Compound, Space group, Theory, Remark, Direct absorption edge (α = 1 μm⁻¹) [eV], Calculated optical absorption onset relative to Eg [eV], Direct absorption edge (α = 10 μm⁻¹) [eV], Absorption coefficient at 589 nm from direct transitions [per μm], "Ideal solar cell efficiency η (thickness L = 0.5 μm, direct absorption) [%]"
LiTlNiF6, P4_2nm, r²SCAN+U shifted to the HSE06 gap, -, 4.33, 0.51, 4.98, 0.00, 0.0
BAsO3, P-1, r²SCAN+rVV10 shifted to the HSE06 gap, -, 5.79, 0.22, 5.83, 0.00, 0.0
C14H10CdN6O6, C2/c, r²SCAN+rVV10 shifted to the HSE06 gap, -, 3.29, 0.02, 3.34, 0.00, 1.7
Ag2ZrF6, C2/c, r²SCAN shifted to the HSE06 gap, -, 5.06, 0.82, 6.34, 0.00, 0.0
LiPmGeO4, Pbcn, r²SCAN shifted to the HSE06 gap, 4f levels left out, 6.18, 0.07, 6.73, 0.00, 0.0
Rb2SmErS4, P2/m, r²SCAN+rVV10 shifted to the HSE06 gap, 4f levels left out, 3.70, 0.54, 3.84, 0.00, 0.7
C10H6B2N4F4, C2/m, r²SCAN+rVV10 shifted to the HSE06 gap, -, 4.97, 0.13, 5.05, 0.00, 0.0
Sr4MgSi2N6, Fddd, r²SCAN shifted to the HSE06 gap, -, 3.63, 0.56, 4.08, 0.00, 0.7
Mg3WN4, Pmn2_1, r²SCAN shifted to the HSE06 gap, -, 4.98, 0.15, 5.06, 0.00, 0.0
Ca5CuO6, C2/m, r²SCAN shifted to the HSE06 gap, -, 3.10, 0.10, 3.72, 0.00, 1.3
Zn2(O2)F4, C2/m, r²SCAN+rVV10 shifted to the HSE06 gap, -, 5.08, 0.07, 5.12, 0.00, 0.0
C13H14ClN3O3, P-1, r²SCAN+rVV10 shifted to the HSE06 gap, -, 4.39, 0.01, 4.42, 0.00, 0.0
Tl2U3HfO12, R-3m, r²SCAN shifted to the HSE06 gap, -, 4.10, 0.46, 4.35, 0.00, 0.1
LiMnV(PO4)2F2, P1, r²SCAN+U shifted to the HSE06 gap, -, 3.22, 0.15, 4.17, 0.00, 2.1
C8H8HoNO9, P-1, r²SCAN+rVV10 shifted to the HSE06 gap, 4f levels left out, 3.94, 0.10, 4.01, 0.00, 0.1
LiAlTe2, I-42d, r²SCAN+rVV10 shifted to the HSE06 gap, -, 3.68, 0.60, 3.83, 0.00, 0.6
RbReO2F4, P-42_1m, r²SCAN+rVV10 shifted to the HSE06 gap, -, 5.11, 0.01, 6.06, 0.00, 0.0
Na2PbHgF8, P2/m, r²SCAN shifted to the HSE06 gap, -, 4.50, 0.46, 4.90, 0.00, 0.0
LiPdAlF6, P-31c, r²SCAN shifted to the HSE06 gap, -, 4.52, 0.01, 4.52, 0.00, 0.0
TlPbAlF6, Imma, r²SCAN shifted to the HSE06 gap, -, 5.80, 0.20, 6.26, 0.00, 0.0
Fr3Mg2F7, I4/mmm, r²SCAN shifted to the HSE06 gap, -, 7.61, 0.13, 8.83, 0.00, 0.0
Mg2CdBr6·12H2O, R-3, r²SCAN+rVV10 shifted to the HSE06 gap, -, 5.12, 0.24, 5.44, 0.00, 0.0
CeMgInBr6, P-31c, r²SCAN+U shifted to the HSE06 gap, -, 4.23, 0.39, 5.58, 0.00, 0.0
La2CoGaO6, R-3, r²SCAN+U shifted to the HSE06 gap, -, 4.00, 0.32, 4.45, 0.00, 0.1